DFT results

formula & space group & functional & remark & highest-frequency Γ mode without LO–TO splitting [cm⁻¹] \\
\hline
BiLiNa3Cs2As & #6 & LDA & without LO-TO splitting & 286 \\